Simulation summary

CoO (space group R-3m) by r²SCAN+U => crystal density 5.42 g/cm^3, formation energy with respect to competing phases 319 meV atom⁻¹, Fermi-level density of states 0.39 per eV per atom; vs observed: CoO (rock salt, Fm-3m): density 6.44 g/cm³ (303 K, X-ray density)
B7 P1 Ru8 (space group P-6m2) by DFT-r2SCAN => crystal density 9.04 g/cm^3, E$_{coh}$ per atom 6.42 eV per atom, Fermi-level density of states 0.306 per eV per atom
F8 Ge1 Sn1 (space group Amm2) by r²SCAN+rVV10 => crystal density 4.50 g/cm^3, E$_{coh}$ per atom 4.05 eV per atom
Co4 Fe1 Mn1 P2 (space group P4/nmm) by DFT-r2SCAN => crystal density 7.68 g/cm^3, formation energy with respect to competing phases 197 meV atom⁻¹, E$_{coh}$ per atom 4.47 eV per atom, Fermi-level density of states 0.14 per eV per atom